Calculated properties

## SiF4_ads on iridium (100)
rev-vdW-DF2 results
ΔZPE_ads: 0.02 eV
adsorbate net charge from Bader charge analysis: -0.05 e
work function change upon adsorption at one adsorbate per 1.19 nm²: -0.05 eV
highest harmonic vibrational frequency of the adsorbate: 983 cm^-1

## Al(dmap)(CH3)2 adsorbed on Al/Cu-terminated θ-CuAl2(101), dmap: 1-dimethylamino-2-propoxide
rev-vdW-DF2 results
ΔZPE_ads: 0.03 eV
adsorbate net charge from Bader charge analysis: -0.19 e
work function change upon adsorption at one adsorbate per 1.88 nm²: -1.17 eV
highest harmonic vibrational frequency of the adsorbate: 3047 cm^-1

## AlFI2 adsorbed on the Al-terminated Ni2Al3(10-11) surface
rev-vdW-DF2 results
ΔZPE_ads: 0.01 eV
adsorbate net charge from Bader charge analysis: -1.20 e
work function change upon adsorption at one adsorbate per 1.21 nm²: 0.75 eV
highest harmonic vibrational frequency of the adsorbate: 781 cm^-1

## HCN_ads on rhodium (100)
rev-vdW-DF2 results
ΔZPE_ads: 0.04 eV
adsorbate net charge from Bader charge analysis: -0.56 e
work function change upon adsorption at one adsorbate per 1.16 nm²: -0.13 eV
highest harmonic vibrational frequency of the adsorbate: 2943 cm^-1